Computed values

Formula  Symmetry  System  lab value  Theory  Bulk modulus [GPa]
cubic zirconium carbide  -  at 4 GPa  ZrC (Fm-3m) at ambient pressure: bulk modulus = 220 GPa (single crystal, 298 K)  PBEsol  252
3C-silicon carbide  -  at 4 GPa  SiC (cubic, F-43m) at ambient pressure: bulk modulus = 210 GPa (293 K, polycrystal average from single-crystal data)  PBE  228
K3As  P63/mmc  -  -  PET-OMAD-S (machine-learned potential)  13
Ti3Ta3Al2  R32  -  -  EAM (force field)  123
half-Heusler lithium zinc phosphide  -  -  -  PBEsol  71
ordered InP0.5Sb0.5  No. 115  -  -  PBEsol  53
lithium (Li)  No. 229  -  bulk modulus = 11.6 GPa (bcc, 298 K)  PBEsol  14
HfPtSi  No. 216  -  -  PET-OMat-S (machine-learned potential)  178
AlBN2  No. 160  -  -  PBEsol  253
wurtzite CdS  P63mc  -  bulk modulus = 62 GPa (wurtzite, 298 K)  PBEsol  61
anatase titanium dioxide  No. 141  at 7.5 GPa  TiO2 (anatase, I41/amd) at ambient pressure: bulk modulus = 190 GPa (298 K, isothermal)  PBEsol  212
BaGaSiH  No. 156  -  -  PET-OMAD-S (machine-learned potential)  49